First-principles data

Crystal	Symmetry	Case	Theory	Remark	Result
B2 HfCo	Pm-3m	(110) surface	RPBE	-	E_ads(H) from RPBE -0.72 eV; OH adsorption energy (RPBE) -1.67 eV; E_ads(H) − E_ads(OH) (RPBE) 0.95 eV
Li4PdSn	P3m1	(0001) slab	RPBE	-	E_ads(H) from RPBE -0.75 eV; E_ads(S) from RPBE -2.78 eV; RPBE adsorption energy difference E_ads(H) − E_ads(S) 2.03 eV
InMg5	R32	(0001) slab	RPBE	-	E_ads(H) from RPBE 0.05 eV
ThW2Si2C	P4/mmm	(001) surface	RPBE	-	E_ads(H) from RPBE -0.24 eV
Ga4Mn3	C2/m	(11-2) slab	RPBE	-	E_ads(H) from RPBE -0.22 eV; OH adsorption energy (RPBE) -0.30 eV; E_ads(H) − E_ads(OH) (RPBE) 0.08 eV
KPb4Se5	C2/m	(101) slab	RPBE	relaxed again to a volume 10% larger than its try's	E_ads(H) from RPBE -0.42 eV
Nb2S	C2/m	(001) slab	RPBE	-	E_ads(H) from RPBE -0.12 eV; OH adsorption energy (RPBE) -0.73 eV; E_ads(H) − E_ads(OH) (RPBE) 0.61 eV
FeRhSb4	P-1	(001) slab	RPBE	-	E_ads(H) from RPBE -0.04 eV; OH adsorption energy (RPBE) 0.27 eV; E_ads(H) − E_ads(OH) (RPBE) -0.31 eV
AsHf3N	Cmcm	(130) slab	RPBE	-	E_ads(H) from RPBE -0.95 eV
CoNi3Si4	Pm	(011) slab	RPBE	-	E_ads(H) from RPBE -0.514 eV; CO adsorption energy (RPBE) -1.08 eV; E_ads(H) − E_ads(CO) (RPBE) 0.57 eV
Lu2MoTc3	P63/mmc	-	RPBE	-	E_ads(H) from RPBE -0.68 eV
Mg2MnIr5B2	P4/mbm	(100) surface	RPBE	-	E_ads(H) from RPBE -0.85 eV; E_ads(S) from RPBE -2.365 eV; RPBE adsorption energy difference E_ads(H) − E_ads(S) 1.51 eV
Li2SrZn	R3m	(0001) slab	RPBE	relaxed again to a volume 8% larger than its try's	E_ads(H) from RPBE -0.369 eV; CO adsorption energy (RPBE) -0.64 eV; E_ads(H) − E_ads(CO) (RPBE) 0.27 eV
STeZn2	I-42d	(102) slab	RPBE	-	E_ads(H) from RPBE 1.56 eV
C2GaMn2Ti	P6_3/mmc	(0001) slab	RPBE	-	E_ads(H) from RPBE -0.55 eV; E_ads(N) from RPBE -0.19 eV; RPBE adsorption energy difference E_ads(H) − E_ads(N) -0.37 eV
ZrOsGe	P-62m	(11-21) surface	RPBE	-	E_ads(H) from RPBE -1.021 eV
Co4Fe3Ge	P4/mmm	(112) slab	RPBE	-	E_ads(H) from RPBE -0.55 eV; CH3 adsorption energy (RPBE) 0.63 eV; E_ads(H) − E_ads(CH3) (RPBE) -1.18 eV
Ni20Zn3B6	Fm-3m	(111) surface	RPBE	-	E_ads(H) from RPBE -0.49 eV
GeLi2O4Zn	Pc	(010) slab	RPBE	relaxed again to a volume 8% larger than its try's	E_ads(H) from RPBE 0.77 eV
Ni2ScSi2	I4/mmm	(103) slab	RPBE	-	E_ads(H) from RPBE -0.23 eV; E_ads(S) from RPBE -1.88 eV; RPBE adsorption energy difference E_ads(H) − E_ads(S) 1.66 eV
CoGe4Ni3	P2_1/m	(012) slab	RPBE	-	E_ads(H) from RPBE -0.09 eV
Cu2S2SeSn	Cmc2_1	(100) slab	RPBE	relaxed again to a volume 9% larger than its try's	E_ads(H) from RPBE 0.09 eV
Ru5W	P-62m	(0001) slab	RPBE	-	E_ads(H) from RPBE -0.57 eV; CO adsorption energy (RPBE) -1.797 eV; E_ads(H) − E_ads(CO) (RPBE) 1.23 eV
GeY2Zn3	Pmc2_1	(011) slab	RPBE	-	E_ads(H) from RPBE -0.59 eV; NH2 adsorption energy (RPBE) -0.89 eV; E_ads(H) − E_ads(NH2) (RPBE) 0.30 eV